DFT results

## (110)-oriented tetragonal FeCo2Ni surface (space group P4mm, no. 99), 5.2 Å thick
DFT-r2SCAN results
remark: doubtful: it includes the strain energy of another functional's geometry
surface energy γ: 2.48 J/m^2

## (10-10)-oriented hexagonal Ta2PtAl3 surface (space group P6_3/mmc, no. 194), 4.5 Å thick
EAM (force field) results
surface energy γ: 1.31 J/m^2

## (101)-oriented δ′-Ti2N surface (space group I4_1/amd, no. 141), 7.4 Å thick
r2SCAN+rVV10 results
remark: doubtful: it includes the strain energy of another functional's geometry
surface energy γ: 2.85 J/m^2

## (311)-oriented fcc Pt surface, 7.1 Å thick
DFT-PBEsol results
surface energy γ: 2.22 J/m^2
experiment: Pt (Fm-3m): mean surface energy = 2.28 J/m² (solid at melting point)